Computed values

formula & symmetry & theory & result \\
\hline
Re$_4$Li$_4$O$_7$SeF$_{16}$ & Pm & r2SCAN+rVV10 & magnetic moment 0.00 μ_B/atom \\
InAs incorporating 47% GaAs and 10^19.2 beryllium atoms per cm³, grown at 500 °C with anion share 0.8 under a hydrogen pressure of 10^−1 bar and subsequently heat-treated at 400 °C & - & HSE (33% exact exchange) with PBEsol spin-orbit shift & acceptor level E$_A$ 0.0178 eV \\